DFT results

We ran rev-vdW-DF2 on a bilayer of α-In2Se3-type In2S3 (fourfold side up) on α-In2Se3-type In2S3 (fourfold side down) in AbBcA AcBbA stacking (under a vertical pressure of 8 GPa, sites lettered from the bottom, anions in capitals) (remark: not checked against measurements; a layer's own planes slip at some shifts, so it may keep its form only by symmetry) and found that its energy (enthalpy) relative to AbBcA BaCcB stacking is 607.65 meV per unit cell and its vdW gap d_vdW (atomic plane to atomic plane) is 3.045 Å.